Computed values

3-layer WS2 with AbA BaB AbA stacking, bottom-up stacking notation, uppercase anions | rev-vdW-DF2 with spin-orbit coupling (remark: not checked against measurements) | layer-resolved CBM weight (layer 2, numbered bottom to top): 68 % | layer-resolved CBM weight (layer 3, numbered bottom to top): 16 %
stack of α-In2Se3-type In2S3 (fourfold side down), α-In2Se3-type In2S3 (fourfold side up) and α-In2Se3-type In2S3 (fourfold side up) (bottom to top) in AbBcA BaCcB CbAaC stacking, bottom-up stacking notation, uppercase anions | HSE06 on r2SCAN+rVV10 geometries (remark: not checked against measurements) | layer-resolved CBM weight (layer 2, numbered bottom to top): 3 % | layer-resolved CBM weight (layer 3, numbered bottom to top): 97 %
a 3-layer stack of InSe in AbbA BccB CbbC stacking, sites lettered from the bottom, anions in capitals | r2SCAN+rVV10 (remark: not checked against measurements) | layer-resolved CBM weight (layer 2, numbered bottom to top): 41 % | layer-resolved CBM weight (layer 3, numbered bottom to top): 30 %
3-layer stack of MoSi2N4 in AbBcBbA BcCaCcB CaAbAaC stacking, bottom-up stacking notation, uppercase anions | HSE06 on r2SCAN+rVV10 geometries (remark: not checked against measurements) | layer-resolved CBM weight (layer 2, numbered bottom to top): 0.00 % | layer-resolved CBM weight (layer 3, numbered bottom to top): 100 %
three-layer MoSe2/MoSe2/WSe2 van der Waals heterostructure in the AbA BaB AcA configuration (listed from the bottom up), stacking order: bottom → top, anions: uppercase, in-plane lattices: strained to match | HSE06 on r2SCAN+rVV10 geometries (remark: not checked against measurements) | layer-resolved CBM weight (layer 2, numbered bottom to top): 53 % | layer-resolved CBM weight (layer 3, numbered bottom to top): 6 %
a stack of MoS2, WS2 and MoS2 (bottom to top) in AbA BaB AbA stacking, sites lettered from the bottom, anions in capitals, strained to a common lattice | r2SCAN+rVV10 (remark: not checked against measurements) | layer-resolved CBM weight (layer 2, numbered bottom to top): 0.00 % | layer-resolved CBM weight (layer 3, numbered bottom to top): 50 %
stack of α-In2Se3 (fourfold side down), α-In2Se3 (fourfold side down) and α-In2Se3 (fourfold side up) (bottom to top) in AbBcA BaAcB AcBbA stacking, bottom-up stacking notation, uppercase anions | rev-vdW-DF2 with spin-orbit coupling (remark: not checked against measurements; rough, as the gap is nearly or fully closed) | layer-resolved CBM weight (layer 2, numbered bottom to top): 55 % | layer-resolved CBM weight (layer 3, numbered bottom to top): 30 %
AbA/CaC/AcA-stacked 3-layer MoSe2, bottom-up stacking notation, uppercase anions | r2SCAN+rVV10 (remark: not checked against measurements) | layer-resolved CBM weight (layer 2, numbered bottom to top): 52 % | layer-resolved CBM weight (layer 3, numbered bottom to top): 31 %
3-layer stack of BN in Ab Bc Cb stacking, bottom-up stacking notation, uppercase anions | rev-vdW-DF2 with spin-orbit coupling (remark: not checked against measurements) | layer-resolved CBM weight (layer 2, numbered bottom to top): 51 % | layer-resolved CBM weight (layer 3, numbered bottom to top): 34 %
3-layer stack of WSi2N4 in AbBcBbA BcCaCcB AbBcBbA stacking, bottom-up stacking notation, uppercase anions | HSE06 on r2SCAN+rVV10 geometries (remark: not checked against measurements) | layer-resolved CBM weight (layer 2, numbered bottom to top): 100 % | layer-resolved CBM weight (layer 3, numbered bottom to top): 0.00 %